* YNi2Si2 (I4/mmm), (105) surface, no spin: r2SCAN meta-GGA E_vac − E_F 3.89 eV
* PrPd3S4 (#223), (111) surface: RPBE E_vac − E_F 4.40 eV
* WRh (Pmma), (100) surface: r2SCAN meta-GGA E_vac − E_F 4.82 eV
* bcc vanadium, (321) surface: r2SCAN meta-GGA E_vac − E_F 4.22 eV [lab value: V (Im-3m): work function 4.3 eV (bulk)]
* CaCu4Ag (#65), (131) surface: r2SCAN meta-GGA E_vac − E_F 3.79 eV
* ScTi2N (Cmmm), (100) surface: r2SCAN meta-GGA E_vac − E_F 3.74 eV
* Sc3CoC4 (#71), (100) surface: r2SCAN meta-GGA E_vac − E_F 3.70 eV
* Mg2Pd2Ga (#71), (001) surface: r2SCAN meta-GGA E_vac − E_F 3.26 eV
* FeCo2 (#123), (103) surface: r2SCAN meta-GGA E_vac − E_F 4.84 eV
* Nb5In (C2/m), (010) surface: r2SCAN meta-GGA E_vac − E_F 4.29 eV
* La3MgO (#221), (110) surface: r2SCAN meta-GGA E_vac − E_F 2.71 eV
* BaCu4As2 (R-3m), (10-11) surface: DFT (PBEsol) E_vac − E_F 3.73 eV
* Ba2PdGe3 (#69), (110) surface: DFT (PBEsol) E_vac − E_F 3.13 eV
* Cs5Bi4 (#12), (001) surface: r²SCAN+rVV10 E_vac − E_F 1.89 eV
* Zr7Pd3 (#123), (111) surface: r2SCAN meta-GGA E_vac − E_F 3.69 eV
* Dy2Ni3Si5 (#72), (021) surface, spin-restricted: r2SCAN meta-GGA E_vac − E_F 4.26 eV
* Pd13Sn2 (#2), (120) surface: RPBE E_vac − E_F 4.82 eV
* MoBe (Cmcm), (150) surface: r2SCAN meta-GGA E_vac − E_F 4.64 eV
* Fe3Pd (Fm-3m), (210) surface: r2SCAN meta-GGA E_vac − E_F 4.15 eV
* Hf2CoAs (#11), (100) surface: r2SCAN meta-GGA E_vac − E_F 4.22 eV
* Pd8Te (#139), (411) surface: r2SCAN meta-GGA E_vac − E_F 4.89 eV
* Ta5S2 (I4/mmm), (001) surface: rev-vdW-DF2 E_vac − E_F 4.18 eV
* Nb3GaSi (#65), (130) surface: r2SCAN meta-GGA E_vac − E_F 4.37 eV
* Nb6IrGa (Pm-3), (312) surface: r2SCAN meta-GGA E_vac − E_F 3.83 eV